Computed values

At the DFT-r2SCAN level, the Ge<sub>Ga</sub> defect in GaMg in No. 187 (substitution level 1/18) (remark: doubtful) shows a density of states within about 0.4 eV of the Fermi level of 0.322 states/eV per atom.
At the HSE06+D3(BJ) level, the neutral H<sub>i</sub> defect in Hf<sub>2</sub>S<sub>10</sub>TaZr<sub>2</sub> in No. 164 (supercell size: 45 atoms) shows a density of states within about 0.4 eV of the Fermi level of 0.257 states/eV per atom.
According to DFT-PBEsol, a neutral La interstitial in La2AgIr3Ge4 in C222 (30-atom cell) has a density of states within about 0.4 eV of the Fermi level of 0.541 states/eV per atom.
According to DFT-PBEsol, Li substituting for Zn (next to 2 Ag, 2 Ti and 8 Zn) in TiAgZn6 in P4/mmm (1 in 24) has a density of states within about 0.4 eV of the Fermi level of 0.366 states/eV per atom.
At the DFT-PBEsol level, In substituting for Ge in Hf3Ge2 in P4/mbm (1 in 12) shows a density of states within about 0.4 eV of the Fermi level of 0.670 states/eV per atom.
At the r2SCAN+rVV10 level, Al<sub>2</sub>Cu<sub>2</sub>IrPtTi<sub>2</sub> in No. 115 shows a density of states within about 0.4 eV of the Fermi level of 0.499 states/eV per atom.
At the DFT-PBEsol level, the Mn<sub>Fe</sub> defect in FeNi<sub>2</sub>Pt in No. 123 (substitution level 1/8) shows a density of states within about 0.4 eV of the Fermi level of 0.887 states/eV per atom, a spin polarisation near the Fermi level of -45.02 %, a net spin moment of the cell of 38.59 μB and a largest spin moment on one atom of 3.452 μB.
According to WC, Fe5CoAl6 in Cmmm has a density of states within about 0.4 eV of the Fermi level of 0.892 states/eV per atom, a spin polarisation near the Fermi level of -40.78 % and a largest spin moment on one atom of 1.555 μB.
According to DFT (LDA), the As<sub>Si</sub> defect in anticotunnite Mg<sub>2</sub>Si (substitution level 1/16) has a density of states within about 0.4 eV of the Fermi level of 0.215 states/eV per atom.
According to r2SCAN+D4, BaLa<sub>5</sub>S<sub>8</sub> in No. 82 has a density of states within about 0.4 eV of the Fermi level of 0.611 states/eV per atom.
According to DFT-HSE06, the Au<sub>Cu</sub> defect in Cu<sub>2</sub>O<sub>3</sub>Sr in No. 65 (substitution level 1/12) has a density of states within about 0.4 eV of the Fermi level of 0.215 states/eV per atom.
At the rVV10 level, the Pt<sub>Ge</sub> defect in beta-Ge<sub>2</sub>Mo (substitution level 1/18) shows a density of states within about 0.4 eV of the Fermi level of 0.410 states/eV per atom.
At the r2SCAN+SOC level, the Se<sub>C</sub> defect (site 2 of 5) in C<sub>5</sub>MoTa<sub>2</sub>Zr<sub>2</sub> in No. 44 (substitution level 1/15) shows a density of states within about 0.4 eV of the Fermi level of 0.329 states/eV per atom.
According to DFT (LDA), the Re<sub>Sb</sub> defect in permingeatite (Cu<sub>3</sub>SbSe<sub>4</sub>) (substitution level 1/4) has a density of states within about 0.4 eV of the Fermi level of 0.365 states/eV per atom.
At the DFT-r2SCAN level, Zn substituting for Pt in FePtPdNi5 in Amm2 (1 in 4) shows a density of states within about 0.4 eV of the Fermi level of 0.852 states/eV per atom, a net spin moment of the cell of 29.39 μB and a largest spin moment on one atom of 3.306 μB.
According to DFT-HSE06, the neutral C<sub>i</sub> defect in In<sub>4</sub>Pd<sub>2</sub>Rh in No. 139 (supercell size: 28 atoms) has a density of states within about 0.4 eV of the Fermi level of 0.346 states/eV per atom.
According to DFT-r2SCAN, the neutral V<sub>Mn</sub> defect in Fe<sub>2</sub>MnNi in No. 156 (supercell size: 36 atoms) (remark: doubtful: the cells may differ in a second way, such as a distortion that only some of them made, so their differences needn't come from the stated change) has a density of states within about 0.4 eV of the Fermi level of 0.898 states/eV per atom and a spin polarisation near the Fermi level of -64.86 %.
At the vdW-DF2 level, the neutral B<sub>i</sub> defect in Au<sub>2</sub>IrZn<sub>5</sub> in No. 12 (supercell size: 32 atoms) shows a density of states within about 0.4 eV of the Fermi level of 0.275 states/eV per atom.
According to DFT-HSE06, the Sc<sub>Y</sub> defect (next to 3 As and 3 Te) in AsTe<sub>2</sub>Y<sub>3</sub> in No. 164 (substitution level 1/12) has a density of states within about 0.4 eV of the Fermi level of 0.427 states/eV per atom.
At the DFT-PBEsol level, C<sub>3</sub>W<sub>4</sub> in No. 166 shows a density of states within about 0.4 eV of the Fermi level of 0.505 states/eV per atom.
At the N12 level, Hf<sub>5</sub>Sb<sub>3</sub>Zn in No. 193 shows a density of states within about 0.4 eV of the Fermi level of 0.472 states/eV per atom.
According to TASK, the Pb<sub>Ga</sub> defect in Al<sub>2</sub>Co<sub>3</sub>Ga in No. 123 (substitution level 1/4) has a density of states within about 0.4 eV of the Fermi level of 0.433 states/eV per atom, a spin polarisation near the Fermi level of 33.72 %, a net spin moment of the cell of 3.868 μB and a largest spin moment on one atom of 0.530 μB.
At the DFT-r2SCAN level, the Pt<sub>Ni</sub> defect in Ni<sub>4</sub>W in No. 12 (substitution level 1/24) shows a density of states within about 0.4 eV of the Fermi level of 0.964 states/eV per atom.
According to AM05, the neutral V<sub>Ir</sub> defect (site 2 of 2) in Ir<sub>2</sub>O<sub>8</sub>RuW in No. 35 (supercell size: 24 atoms) has a density of states within about 0.4 eV of the Fermi level of 0.460 states/eV per atom.
At the DFT-r2SCAN level, the S<sub>N</sub> defect (4-fold site) in hexagonal N<sub>3</sub>U<sub>2</sub> (substitution level 1/18) shows a density of states within about 0.4 eV of the Fermi level of 0.640 states/eV per atom, a spin polarisation near the Fermi level of 97.69 %, a net spin moment of the cell of 19 μB and a largest spin moment on one atom of 1.433 μB.
At the DFT-PBEsol level, the Zr<sub>Ta</sub> defect in Mo<sub>3</sub>Nb<sub>2</sub>Ta in No. 35 (substitution level 1/4) shows a density of states within about 0.4 eV of the Fermi level of 0.757 states/eV per atom.
According to r2SCAN+SOC, a neutral C interstitial in Y4PdS2 in Cmcm (28-atom cell) has a density of states within about 0.4 eV of the Fermi level of 0.568 states/eV per atom.
According to DFT-PBEsol, the Sn<sub>Bi</sub> defect in Bi<sub>4</sub>U<sub>3</sub> in No. 220 (Sn doping level: 12.5%) has a density of states within about 0.4 eV of the Fermi level of 2.802 states/eV per atom, a spin polarisation near the Fermi level of 77.28 %, a net spin moment of the cell of 12.81 μB and a largest spin moment on one atom of 2.026 μB.
According to SOGGA, Co3PtAl4 in P4/mmm has a density of states within about 0.4 eV of the Fermi level of 0.489 states/eV per atom.
At the r2SCAN+SOC level, Mo substituting for Ta in ZrTaIr2Si2 in P21/m (1 in 4) shows a density of states within about 0.4 eV of the Fermi level of 0.444 states/eV per atom.
At the MS1 level, the K<sub>Ce</sub> defect in Al<sub>3</sub>CeNi<sub>2</sub> in No. 191 (substitution level 1/6) (remark: doubtful: the result may have an error that comes from the set-up or the analysis) shows a density of states within about 0.4 eV of the Fermi level of 1.146 states/eV per atom.
According to DFT-r2SCAN, Al<sub>3</sub>CuNiPdZr<sub>3</sub> in No. 174 has a density of states within about 0.4 eV of the Fermi level of 0.584 states/eV per atom.